Computed values

silver silicide (Ag4Si3) (space group #107) (fixed Ag4Al3 cell) was studied in BEEF-vdW (remark: doubtful), where its mean density of states in a window of roughly ±0.2 eV centred on EF equals 0.364 states/eV per atom.
titanium antimonide (Ti5Sb) (space group #65) was studied in HSE06, where its mean density of states in a window of roughly ±0.2 eV centred on EF equals 0.712 states/eV per atom.
Within rev-vdW-DF2, PtVSe2Te2 (space group #187) is found to have a mean density of states in a window of roughly ±0.2 eV centred on EF of 0.690 states/eV per atom, an electron spin polarization in an energy window around EF of -23.83 % and a maximum local spin moment of 0.577 μ_B.
Within AM05, RuCo3GeSi3 (space group R3) (-2% biaxial strain in the (0001) plane) is found to have a mean density of states in a window of roughly ±0.2 eV centred on EF of 0.746 states/eV per atom.
Sc4Ga2O (space group I4/mmm) was studied in PBEsol (remark: doubtful: the average over energy may be far from the value at the Fermi level itself, and can even change the other way), where its mean density of states in a window of roughly ±0.2 eV centred on EF equals 0.571 states/eV per atom.
Al4Ni3Ag (space group P-4m2) (+1.6% uniaxial strain along [001]) was studied in PBEsol, where its mean density of states in a window of roughly ±0.2 eV centred on EF equals 0.328 states/eV per atom, its energy relative to the unstrained structure equals 1.624 meV per atom and its applied uniaxial stress (σ > 0 for tension) equals 2.529 GPa.
calcium lanthanum cobalt silicide (CaLaCo2Si4) (space group #38) was studied in HSE06, where its mean density of states in a window of roughly ±0.2 eV centred on EF equals 0.396 states/eV per atom.
the Ru-Au compound Ru5Au (space group #123) (fixed Pt5Au cell) was studied in PBEsol, where its mean density of states in a window of roughly ±0.2 eV centred on EF equals 1.232 states/eV per atom, its Hill-averaged shear modulus GH equals 92.24 GPa, its aggregate Young's modulus Y (VRH) equals 232.3 GPa, its second-order elastic constant C11 equals 348.5 GPa, its second-order elastic constant C12 equals 53.55 GPa and its second-order elastic constant C13 equals 105.1 GPa.
palladium indium fluoride (PdIn2F5) (space group #123) (biaxially strained by -1% in the (001) plane) was studied in LAK, where its mean density of states in a window of roughly ±0.2 eV centred on EF equals 0.074 states/eV per atom.
Sr2Zn3Ga4Pb (space group P-4m2) was studied in rSCAN, where its mean density of states in a window of roughly ±0.2 eV centred on EF equals 0.323 states/eV per atom.
titanium palladium platinum silicide (Ti3PdPt2Si3) (space group #156) was studied in PBEsol (remark: doubtful: the average over energy may be far from the value at the Fermi level itself, and can even change the other way), where its mean density of states in a window of roughly ±0.2 eV centred on EF equals 0.637 states/eV per atom.
Within v2-sregTM, Cu3Au-type Pt3V (at p = 6 GPa) is found to have a mean density of states in a window of roughly ±0.2 eV centred on EF of 0.944 states/eV per atom, a Fermi velocity averaged over the Fermi surface of 2.760 10⁵ m/s, an electron spin polarization in an energy window around EF of 68.32 % and a maximum local spin moment of 1.426 μ_B. In experiments on Pt3V (phase not stated) at ambient pressure, the ordered moment is 1 μB (for V, 1.7 K, atomically ordered).
the Mg-Lu-Au-Ga compound Mg2LuAu2Ga2 (space group #166) (fixed Mg2ScAu2Ga2 cell) was studied in vdW-DF-cx, where its mean density of states in a window of roughly ±0.2 eV centred on EF equals 0.354 states/eV per atom.
Within SG4, the W-Ta-Pd compound WTaPd4 (space group #123) is found to have a mean density of states in a window of roughly ±0.2 eV centred on EF of 0.734 states/eV per atom, a Hill-averaged shear modulus GH of 87.34 GPa, an aggregate Young's modulus Y (VRH) of 231.9 GPa, a second-order elastic constant C11 of 373.2 GPa, a second-order elastic constant C12 of 100.7 GPa and a second-order elastic constant C13 of 190.7 GPa.
Within HSE12, barium bismuthate (space group #221) is found to have a mean density of states in a window of roughly ±0.2 eV centred on EF of 0.123 states/eV per atom, a Hill-averaged shear modulus GH of 67.01 GPa, an aggregate Young's modulus Y (VRH) of 171.2 GPa, a second-order elastic constant C11 of 244.9 GPa, a second-order elastic constant C12 of 69.71 GPa and a second-order elastic constant C44 of 55.96 GPa.
A 2D form of TaSSe was studied in r2SCAN, where its mean density of states in a window of roughly ±0.2 eV centred on EF equals 0.795 states/eV per atom and its mean 2D Young's modulus equals 104.4 N/m.
Cu3Fe2Co (space group Pm) (at 2 GPa) was studied in r2SCAN, where its mean density of states in a window of roughly ±0.2 eV centred on EF equals 0.527 states/eV per atom, its electron spin polarization in an energy window around EF equals -43.83 % and its maximum local spin moment equals 2.755 μ_B.
titanium indium aluminum oxide (TiIn2AlO6) (space group #146) (biaxially strained by +2% in the (0001) plane) was studied in LDA, where its mean density of states in a window of roughly ±0.2 eV centred on EF equals 0.447 states/eV per atom, its electron spin polarization in an energy window around EF equals 78.88 % and its maximum local spin moment equals 0.492 μ_B.
Within r2SCAN, Mo2IrGe2 (space group P4/mbm) is found to have a mean density of states in a window of roughly ±0.2 eV centred on EF of 0.906 states/eV per atom.
the Ti-Co-Al compound Ti3Co5Al2 (space group #123) (+2.4% (001) biaxial strain, out-of-plane dimension fixed) was studied in WC, where its mean density of states in a window of roughly ±0.2 eV centred on EF equals 0.715 states/eV per atom, its electron spin polarization in an energy window around EF equals 22.03 % and its maximum local spin moment equals 0.975 μ_B.
PtNb2Te6 (space group C2/m) was studied in r²SCAN+D3(BJ) (remark: doubtful: the k-mesh, or the interpolation on it, may be too coarse), where its mean density of states in a window of roughly ±0.2 eV centred on EF equals 0.497 states/eV per atom.
the Ni-Cu-Zn compound Ni4Cu3Zn (space group #139) (biaxially strained by -0.8% in the (100) plane) was studied in PBEsol (remark: doubtful: the average over energy may be far from the value at the Fermi level itself, and can even change the other way), where its mean density of states in a window of roughly ±0.2 eV centred on EF equals 1.179 states/eV per atom.
Within BLYP, MnP-type IrSi (space group Pnma) is found to have a mean density of states in a window of roughly ±0.2 eV centred on EF of 0.440 states/eV per atom.
Within N12, the U-V compound UV2 (space group #227) (uniaxial strain ∥ [001]: +4.5%, transverse dimensions constant) is found to have a mean density of states in a window of roughly ±0.2 eV centred on EF of 2.220 states/eV per atom, an energy relative to the unstrained structure of 21.08 meV per atom and an applied uniaxial stress (σ > 0 for tension) of 9.493 GPa.